First-principles data

MoTlOCl4 (C2, #5) by r²SCAN+rVV10 → V/N 23.5 Å³ per atom
SrPd2As2 (I4/mmm, #139) by DFT-r2SCAN → V/N 19.9 Å³ per atom
Pb2SeTe (P4/nmm, #129), +2.4% (001) biaxial strain by SOGGA → V/N 31.9 Å³ per atom
Ge2Bi2O5 (P-3m1) by rVV10 → V/N 15.8 Å³ per atom